Calculations on MoO2I2* + H* → MoO2I* + HI* over Mo(321) at an H precoverage of 10.8 per nm² (in-plane cell area 1.11 nm²) with harmonic transition-state theory on rev-vdW-DF2 (remark: this method missed its lab check on clean surfaces' barriers; the layer rearranges into a higher form than its reference, and a lower one may exist; it may split as it lands; the path's real top is probably higher; only an estimate, as no saddle converged; may be too fast, as any rise to the separated fragments isn't counted) yield a log10 of the forward rate constant in s⁻¹ (200 °C, per site at unit coverages) of -9.4, a log10 of the forward rate constant in s⁻¹ (300 °C, per site at unit coverages) of -5.3 and a log10 of the forward rate constant in s⁻¹ (400 °C, per site at unit coverages) of -2.5.

With B3LYP-D4/C-PCM, we obtain for the intermediate in the aqueous cleavage of the Si-N bond of Si(NH2)3-NH2 (a cluster model of silicon nitride) by F⁻ (no further explicit waters, etchant at 1 mol/L, associative path; at this point: adduct) a Si-N distance (bond to the leaving group) of 1.765 Å, a Si-F distance (new bond) of 1.832 Å and an angle between the new bond and the bond to the leaving group of 87 degrees.